First-principles data

Crystal & Functional & Shortest Al(adsorbate)–Al(surface) bond length [Å] & Shortest Al–Sc bond length between adsorbate and surface [Å] & Shortest C–Sc bond length between adsorbate and surface [Å] & Shortest Cl–Sc bond length between adsorbate and surface [Å] & Longest intra-adsorbate C-C bond length [Å] & Intra-adsorbate Al–C bond length [Å] \\
\hline
Al(MeCp)Cl adsorbed on Al/Sc-terminated Al3Sc(111) & rev-vdW-DF2 & 2.57 & 2.98 & 2.79 & 2.68 & 1.49 & 2.05 \\